DFT results

Ta4Ni3PtSi4 in P-43m by r²SCAN -> electronic DOS in a window of about ±0.4 eV centered on the Fermi energy 0.771 states/eV per atom, enthalpy of mixing ΔH_mix from the F-43m end members TaPtSi and TaNiSi -6.247 meV atom⁻¹
Na2LiMoO3F3 in R3, No. 146 by HSE -> atomic volume 12.5 A^3/atom
Ba2CaTeO6 in Fm-3m, No. 225, (110) slab, film thickness 11.8 Å by BLYP -> conduction band minimum below the vacuum level 2.70 eV
Hg2NiTeO6 in R-3, No. 148, neutral Hg vacancy (V_Hg), relative to the pure elements, supercell of 40 atoms by HSE (remark: not the ground state; doubtful: it includes the strain energy of another functional's geometry) -> E_form 4.73 eV
Sn3PbSe2Te2 in Imm2, No. 44 by GGA-PBEsol -> E_form -0.36 eV per atom
La4Pt in I4/m, Zn substituting for Pt, 1 in 5 by optB88-vdW (remark: doubtful: it includes the strain energy of another functional's geometry) -> energy of substitution 1.53 eV
SrCaPt6Ga4 in P6/mmm, No. 191 by HSE12+SOC (remark: doubtful) -> electronic DOS in a window of about ±0.4 eV centered on the Fermi energy 0.182 states/eV per atom
Sr3LaPd4As4 in C2/m, No. 12 by r²SCAN -> mass per unit volume 6.684 g/cc, mean NN distance 2.749 Å, a-axis lattice constant 18.92 Å, unit cell dimension b 4.309 Å, c 7.476 Å, angle β between the conventional lattice vectors a and c 113.3 °